compound & case & method & remark & result \\
\hline
Si$_{0.5}$Ge$_{0.5}$(100)-2×1 with 1 ML of H (one on every dimer atom) & surface Si atom (bonded to 3 Ge, and to Al of the adsorbate; level with the adsorbate-free surface's top heavy atom) beside the adsorbed product of the step Si-H* + AlMe3 → Si-AlMe2* + CH4, adsorbed at an areal density of 0.82/nm² & r2SCAN on r2SCAN+rVV10 geometries & one random arrangement of the alloy; the product may have lower forms & Bader charge of Si (ground state) -0.27 e; Bader charge of Si (with the core hole, counting its charge) -0.94 e \\
clean C54 TiSi$_2$(001) surface & surface Si atom (bonded to 2 Si and 4 Ti, and to W of the adsorbate; 0.1 Å below the adsorbate-free surface's top heavy atom) beside reacted WCl5 (split into Cl4W (on Si and Ti) and Cl (on Ti)), adsorbed at an areal density of 0.64/nm² & r2SCAN on r2SCAN+rVV10 geometries & the thin slab distorts; the surface is metastable, as it has a lower form; other products may be lower & Bader charge of Si (ground state) -0.25 e; Bader charge of Si (with the core hole, counting its charge) -1.00 e \\
4H-SiC & point defect Pt$_\text{i}$, 4H polytype, charge +2, atom: Si with 3 C at 1.80 to 1.99 Å and 1 Pt at 2.19 Å, 2.2 Å from the defect & r2SCAN meta-GGA & - & Bader charge of Si (ground state) 2.62 e; change in the Bader charge of Si (from the perfect crystal) -0.12 e \\
amorphous SiO$_2$ surface at a coverage of 4.1 OH per nm² & surface Si atom (bonded to 3 O, and to N of the adsorbate; 1.7 Å below the adsorbate-free surface's top heavy atom) beside adsorbed atomic N, adsorbed at an areal density of 0.69/nm² & r2SCAN on r2SCAN+rVV10 geometries & one small patch, and a learned potential made the glass; the surface is metastable, as it has a lower form; a bond of the surface opens & Bader charge of Si (ground state) 3.17 e; Bader charge of Si (with the core hole, counting its charge) 3.32 e \\